Calculated properties

compound & space group & case & functional & result & observed \\
\hline
CaBiS2Br & C2/m & - & DFT-PBEsol & E_form -1.29 eV per atom & - \\
HfN4Ti2Zr & R3m, #160 & under 3 GPa pressure & OFR2 & density of electronic states g(E) within roughly 0.2 eV on either side of the Fermi level 0.344 states/eV per atom & - \\
HgS5SeZn5 & P3m1, #156 & under uniaxial strain of -2.4% in the [0001] direction & hybrid DFT (HSE06) & average strain perpendicular to the loading direction 0.677 % & - \\
AuK3S2 & R32, #155 & - & hybrid DFT (HSE06) & calculated lowest direct bandgap 2.616 eV; hole effective mass (harmonic mean over directions) 2.238 m₀ & - \\
SrSiTaVO8 & P3 & - & DFT-PBEsol & calculated band-gap energy 3.06 eV & - \\
D023 MnPd3 & - & (001) plane strained biaxially by -1.5% & DFT (r2SCAN) & density of electronic states g(E) within roughly 0.2 eV on either side of the Fermi level 0.704 states/eV per atom; spin polarization P close to the Fermi level -25.52 %; largest local spin magnetic moment μ_spin 4.178 μB; energy relative to the unstrained structure 3.109 meV per atom; average in-plane stress (tensile positive) -2.234 GPa & unstrained MnPd3 (long-period Cu3Au-type superlattice, I4/mmm): ordered moment 4.1 μB (powder, for Mn, neutron diffraction) \\
Na2IrBr6 & Fm-3m & - & AM05 & volume per atom 29.0 Å3/atom & - \\
Al2Ga3N2Sb3 & Cm, #8 & at the lattice parameters of Ga3Al2N2As3 & hybrid DFT (HSE06) & calculated band-gap energy 0.00 eV & - \\
Au2FeNi & P4mm, #99 & - & DFT (LDA) & net spin moment 0.83 μB/atom & - \\
ZnS & P3m1 & - & hybrid DFT (HSE06) & calculated lowest direct bandgap 3.280 eV & ZnS (cubic, F-43m): band gap 3.8 eV (single crystal) \\
W2Au & C2/m & - & DFT-PBEsol & density of electronic states g(E) within roughly 0.2 eV on either side of the Fermi level 0.691 states/eV per atom; modulus of rigidity (Hill average) 80.46 GPa; Young's modulus (Voigt–Reuss–Hill average) 218.4 GPa; Poisson's ratio (Voigt–Reuss–Hill average) 0.357; polycrystalline P-wave velocity 4.328 km/s; speed of sound (shear waves, polycrystal) 2.038 km/s & - \\
F5Pb2Tl & I4/mmm, #139 & at the lattice parameters of CsPb2F5 & DFT (LDA) & calculated lowest direct bandgap 3.454 eV & - \\